Sn$_{2}$Mg$_{2}$ScLi (space group P$\bar{4}$m2, no. 115)
functional: r²SCAN+rVV10
atomic volume: 25.4 Å³/atom

LiB$_{2}$C$_{2}$ (space group Pmm2, no. 25)
functional: r2SCAN
atomic volume: 9.0 Å³/atom